First-principles data

Formula & Symmetry & Method & Result \\
\hline
NaPbNpBr6 & P-31c & r2SCAN+rVV10 & effective density of states for holes at T = 300 K 7.6e+20 per cm³; E(VB) − E(VB−1) in the spin channel of the valence-band maximum 0.00 eV; energy distance to the opposite-spin VBM 1.73 eV \\
Pt₄Pd₄Co & I4/mmm, tetragonal & r²SCAN & net magnetization 0.59 μB per atom \\